Simulation summary

δ-Al₃Ni₂, magnesium substitutional on nickel (Mg_Ni), 1 in 12 / DFT (PBEsol) / density of states N(E) averaged over approximately EF ± 0.4 eV: 0.268 states/eV per atom